DFT results

Formula  Symmetry  Case  Theory  Remark  Result
low-pressure magnesium boron nitride  -  S_N defect, site 2c at 1/3 2/3 0.25, in the growth that favours it most  r²SCAN with HSE06 band edges  further charges may be stable  defect formation enthalpy with the Fermi energy at midgap 0.50 eV
ErMn4Al8  I4/mmm  (101) surface, ending in half a plane of Al over Al and Mn2Al2  DFT-r2SCAN  -  E_vac − EF 4.30 eV
barium tungstate  P21/c  Y_Ba defect, site 4e at 0.5 0.56 0.85  r²SCAN with HSE06 band edges  further charges may be stable  (0/+1) charge transition level above the VBM 4.07 eV; (0/+1) charge transition level below the CBM 1.06 eV
GaLu5S9  P-1  V_Lu defect, site 2i at 0.25 0.49 0.01, in the growth that favours it most  r²SCAN with HSE06 band edges  further charges may be stable  formation energy at the VBM for charge state +1 2.36 eV; formation energy at the VBM for charge state 0 3.74 eV; formation energy at the VBM for charge state -1 4.41 eV; formation energy at the VBM for charge state -2 5.19 eV; formation energy at the VBM for charge state -3 6.35 eV
PbGe(PO4)2  C2/c  (111) surface, ending in 2 O over Pb, from the bulk band edges  DFT-HSE06  -  conduction band minimum below the vacuum level 3.05 eV
Fe0.267Co0.733Ti2S4  C2/m  random mixed crystal  DFT-r2SCAN  -  mean nearest-neighbour Fe–S distance 2.44 angstrom; mean nearest-neighbour Co–S distance 2.42 angstrom
V3B4  Immm  neutral B vacancy, site 4i at 0 0 0.43, B-rich  DFT-r2SCAN  -  formation energy 1.83 eV
bixbyite indium oxide  Ia-3  F_i–F_i complex  PBE0  F_i–F_i(0) can rearrange into a lower defect; F_i–F_i can rearrange into a lower defect; F_i can rearrange into a lower defect  Eb (energy cost of separating the pair) for F_i^{×} + F_i^{×} -> (F_i–F_i)^{×} 0.12 eV
Sr2Si2Se5  P21/c  I on Se's site, site 4e at 0.33 0.51 0.29, in the growth that favours it most  r²SCAN+rVV10 with HSE06 band edges  further charges may be stable  defect formation enthalpy with the Fermi energy at midgap 0.85 eV
hexagonal boron nitride  -  H_i–Be_B complex  DFT-HSE06  -  metastable (-1/0) charge transition level above the VBM 5.22 eV; metastable (-1/0) charge transition level below the CBM 0.33 eV; metastable (-2/-1) charge transition level above the VBM 3.24 eV; metastable (-2/-1) charge transition level below the CBM 2.31 eV
C13H14Cl2N2Pb  P21/m  -  r²SCAN+rVV10  -  computed monolayer energy gap 2.80 eV; computed minimum vertical band gap of the free-standing layer 2.86 eV; computed energy gap of an isolated layer including spin–orbit effects 2.76 eV
AlCo2Ga (100) surface  Fm-3m  outermost layer GaAl, subsurface 2 Co and, on the other side, outermost layer 2 Co, subsurface GaAl  DFT-r2SCAN  -  avg. surface energy γs 2.57 J/m^2; tensile surface stress averaged over both faces and all in-plane directions 2.8 N/m
delafossite copper indium oxide  -  -  DFT-r2SCAN  -  computed E_gap 0.68 eV
B2Cu2S3Se  C2  Se_B defect  DFT-HSE06  -  (-3/-2) charge transition level above the VBM 2.22 eV; (-3/-2) charge transition level below the CBM 0.35 eV
D019 YAl3  P63/mmc  neutral Al vacancy, Al-rich  DFT-r2SCAN  -  ΔEf without atomic relaxation 1.76 eV
PtSnTe (110) surface  P213  outermost layer half a plane of Sn, subsurface Pt2SnTe, from the bulk band edges  DFT-HSE06  -  conduction band minimum below the vacuum level 4.42 eV
BaCuTe3Y (011) surface  Cmcm  outermost layer Cu, subsurface Te, from the bulk band edges  r²SCAN+rVV10  -  VBM depth below vacuum 5.02 eV
Mg23Th6 (100) surface  Fm-3m  outermost layer 4 Mg, subsurface 4 Mg and Th and, on the other side, outermost layer Th4Mg3, subsurface 4 Mg  DFT-r2SCAN  -  avg. surface energy γs 0.99 J/m^2; tensile surface stress averaged over both faces and all in-plane directions 0.8 N/m
MgO6VY2 (010) surface  P21/c  outermost layer 2 O, subsurface Y, from the bulk band edges  r²SCAN+U  -  VBM depth below vacuum 5.36 eV
NASICON-type rubidium zirconium phosphate  -  V_Zr defect  r²SCAN with HSE06 band edges  -  number of unpaired electrons (q = +3) 1; number of unpaired electrons (q = 0) 0.00; number of unpaired electrons (q = -3) 1; number of unpaired electrons (q = -4) 0.00
baddeleyite (zirconia)  -  Hf_Zr–Al_Zr complex  DFT-HSE06  the host may rearrange around Al_Zr–Hf_Zr(+1); the host may rearrange around Al_Zr(+1)  Eb (energy cost of separating the pair) for Al_Zr^{•} + Hf_Zr^{×} -> (Al_Zr–Hf_Zr)^{•} 0.01 eV
β-copper pyrovanadate (011) surface  -  outermost layer O, subsurface O and 3 O, from the bulk band edges  DFT-HSE06  -  VBM depth below vacuum 9.00 eV
silicon disulfide  P21/c  Si_S defect, site 4e at 0.23 0.61 0.51, in the growth that favours it most  r²SCAN+rVV10 with HSE06 band edges  further charges may be stable  defect formation enthalpy with the Fermi energy at midgap 2.62 eV
chalcopyrite copper aluminum disulfide  -  Mg_Cu defect  DFT-HSE06  -  (-1/+1) charge transition level above the VBM 2.66 eV; (-1/+1) charge transition level below the CBM 0.50 eV